Calculated properties

clean Al(111), Xe atom (no bond to the surface) of reacted XeF2 (split into Xe (with no bond to the surface) and 2 × F (on Al)), coverage 0.91 per nm² / RPBE ΔSCF on r2SCAN+rVV10 geometries (remark: not checked against measurements; other products may be lower) / XPS chemical shift of Xe 3d5/2 vs. Xe bonded to 2 F in XeF2(g) (adsorbate-free surface work function added): -5.19 eV